DFT results

Q: What does DFT-LDA give for HfAu5 (C2/m) (remark: doubtful: it includes the strain energy of another functional's geometry)?
A: The heat of formation is -0.31 eV per atom.